Calculated properties

Within PBE, NbCu₂ (P6₄22) is found to have a lattice parameter along the a axis of 4.608 angstrom, a cell length c of 7.024 angstrom, a calculated density of 8.486 g/cc, a mean NN distance of 2.594 angstrom, a shortest Nb nearest-neighbour distance of 2.638 angstrom and a longest Nb bond length in the first coordination shell of 2.704 angstrom.
Within PBEsol, an isolated sheet of TaSnSe₄ is found to have a ΔHf of -0.54 eV/atom.
HfTiN2 (Pmmn) (+3% biaxial strain in the (001) plane) was studied in PET-OMat-S (machine-learned potential), where its ΔE vs. the undeformed cell equals 29.24 meV/atom and its average in-plane normal stress (+ tensile, − compressive) equals 13.96 GPa.
AuAlSb₄O₁₂ (P2/m) ((010)-plane biaxial strain: -0.8%) was studied in AM05 (remark: doubtful), where its D(E) averaged from about 0.4 eV below to about 0.4 eV above EF equals 0.097 states/eV per atom.
Within PBEsol, antifluorite Li₂O ((111)-plane biaxial strain: -0.8%) is found to have a calculated smallest valence-to-conduction band gap at the same k-point of 5.404 eV.
Sr2MnAlO6 (P4/mmm) was studied in revPBE, where its D(E) averaged from about 0.2 eV below to about 0.2 eV above EF equals 0.552 states/eV per atom, its spin polarisation in the vicinity of the Fermi level equals 63.33 % and its highest spin moment of any atom equals 1.941 μB.
Within PBE+D3(BJ), ordered InSe₀.₇₅S₀.₂₅ (R3m) ((0001)-plane biaxial strain: -1.6%) (remark: doubtful) is found to have a ΔE vs. the undeformed cell of 3.517 meV/atom.
Within SevenNet-0 (machine-learned potential), TiPt3Si3Ge (Pm) (remark: doubtful: it relaxed to a cell whose proportions differ from the given one's by over 8%) is found to have a ΔHf of -0.64 eV/atom.
Within HSEsol, YGaAl2N4 (Pm) is found to have a calculated band-gap energy of 3.32 eV.
FeO (R-3m) was studied in PBEsol, where its calculated density equals 6.457 g/cc, its mean NN distance equals 2.113 angstrom, its lattice parameter along the a axis equals 2.801 angstrom and its average nearest-neighbor distance at the 6-coordinate Fe site equals 2.113 angstrom. Measurements on it find a = 4.31 Å (NaCl type, rhombohedrally distorted). Measurements on FeO (cubic, Fm-3m) find a density of 5700 kg/m³ (298 K).
CuCo₆ (Cmcm) was studied in LDA, where its magnetization M equals 1.35 μ_B/atom.
Within LDA, CoAg (P3m1) (FM spin arrangement) is found to have a V/N of 13.4 Å³ per atom.
Within PBE, stannite Cu₂FeSnS₄ (+3% [110] uniaxial strain) is found to have a D(E) averaged from about 0.2 eV below to about 0.2 eV above EF of 0.329 states/eV per atom, a spin polarisation in the vicinity of the Fermi level of -61.17 %, a highest spin moment of any atom of 3.062 μB, a ΔE vs. the undeformed cell of 4.124 meV/atom and a uniaxial stress (+ tensile, − compressive) of 2.275 GPa.
Within LDA, YFe₆Ga₆ (Immm) (using the HfFe₆Ga₆ cell parameters) is found to have a mean NN distance of 2.466 angstrom and an average nearest-neighbor distance at the 20-coordinate Y site of 3.025 angstrom.
Within LDA, Ge5Si (P-3m1) (-3% biaxial strain in the (0001) plane, other dimensions held) is found to have a lowest ω_opt(Γ) (< 0 if imaginary) of 40.76 cm-1.
Within WC, MoPt2Si3 (Pmc21) (+2% biaxial strain in the (001) plane) is found to have a D(E) averaged from about 0.4 eV below to about 0.4 eV above EF of 0.216 states/eV per atom.